LuRe₂BC (No. 63) by LDA → mean atomic volume 12.6 A^3/atom
Sc₂Rh₃Bi (No. 123) by r2SCAN+rVV10 → mean atomic volume 17.4 A^3/atom
KSrBi₂O₆ (No. 26) by r2SCAN → enthalpy of formation -1.66 eV atom⁻¹
MoGeB (No. 63) by r2SCAN+rVV10 → calculated bandgap 0.00 eV